First-principles data

AM05 gives trigonal ordered Mg0.5Cd0.5O (P3m1) a V/N of 14.4 Å³ per atom.
PBEsol predicts that cubic AsIn4N3 (P-43m) has a V/N of 18.2 Å³ per atom.